First-principles data

When the (310) surface of Cs2AgBi (space group Cmcm) is calculated with r²SCAN+rVV10, the surface energy is 0.28 J/m². When a (20-1)-oriented surface of lithium lead sulfide (Li2Pb2S3) (space group C2/m, No. 12) is calculated with r2SCAN meta-GGA, the surface energy is 0.23 J/m². We ran r2SCAN meta-GGA on a (001)-oriented surface of Co2Be intermetallic (space group Pnma, No. 62) (remark: perhaps lowered by a distortion) and found that its surface energy is 2.23 J/m². We ran r²SCAN+U on Al2Mn4B4O12Te (110) (space group I-42m, No. 121) (remark: may be polar) and found that its surface energy is 1.12 J/m². We ran r²SCAN+rVV10 on GaInSeS (11-20) (space group R3m, No. 160) and found that its surface energy is 0.85 J/m². We ran r2SCAN meta-GGA on a (10-10)-oriented surface of cobalt zinc silicide (Co2ZnSi) (space group P-6m2, No. 187) and found that its surface energy is 1.61 J/m². When the (210) surface of MoMn (space group Pm-3m) is calculated with r2SCAN meta-GGA, the surface energy is 2.36 J/m². We ran r²SCAN+rVV10 on the (20-1) surface of BiSbSe3 (space group P21/m) and found that its surface energy is 0.30 J/m². We ran r2SCAN meta-GGA on a (10-1)-oriented surface of tantalum vanadium carbide (TaV5C3) (space group C2/m, No. 12) and found that its surface energy is 3.06 J/m². When the (310) surface of ScZnIn (space group F-43m) is calculated with r2SCAN meta-GGA, the surface energy is 1.35 J/m². When the (010) surface of Ba2Si(BF4)2F6 (space group C2/m) is calculated with r2SCAN meta-GGA, the surface energy is 0.27 J/m². In experiments on Al2O3 (phase not stated), the mean surface energy is 0.905 J/m² (face). When the (110) surface of Al2O3 (space group Cmc21) is calculated with r2SCAN meta-GGA, the surface energy is 1.19 J/m². We ran r2SCAN meta-GGA on a (310)-oriented surface of Mn3Pd intermetallic (space group Pm-3n, No. 223) and found that its surface energy is 1.71 J/m². We ran r2SCAN meta-GGA on Fe4Mn3CrTi3Zr (10-1) (space group Cm, No. 8) and found that its surface energy is 2.46 J/m². We ran r²SCAN+rVV10 on a (111)-oriented surface of thorium gold bismuth arsenide (Th4AuBi2As) (space group P4/mmm, No. 123) and found that its surface energy is 1.02 J/m². When CuLiP2N4 (101) (space group I-4, No. 82) is calculated with r2SCAN meta-GGA (remark: may be polar), the surface energy is 1.97 J/m². When a (301)-oriented surface of manganese germanide (Mn8Ge) (space group I4/mmm, No. 139) is calculated with r2SCAN meta-GGA, the surface energy is 1.52 J/m². When a (211)-oriented surface of scandium bismuth telluride (Sc2BiTe) (space group Pbcm, No. 57) is calculated with r2SCAN meta-GGA, the surface energy is 0.82 J/m². We ran r2SCAN meta-GGA on Cs3SI (101) (space group P4/nmm, No. 129) and found that its surface energy is 0.08 J/m². We ran r2SCAN meta-GGA on a (112)-oriented surface of lithium iron ruthenium oxide (Li2Fe2Ru2O9) (space group Pbcn, No. 60) (remark: perhaps lowered by a distortion) and found that its surface energy is 1.15 J/m². When Ni4SeS3 (0001) (space group P-6m2, No. 187) is calculated with r2SCAN meta-GGA, the surface energy is 0.88 J/m². We ran r2SCAN meta-GGA on a (02-21)-oriented surface of Cs2PtHg intermetallic (space group P-3m1, No. 164) and found that its surface energy is 0.28 J/m². We ran r2SCAN meta-GGA on Co2Ni2LaCa3N4 (001) (space group P-4, No. 81) and found that its surface energy is 1.40 J/m². We ran r2SCAN meta-GGA on a (001)-oriented surface of titanium vanadium chromium carbide (TiVCrC) (space group P4/nmm, No. 129) and found that its surface energy is 2.45 J/m².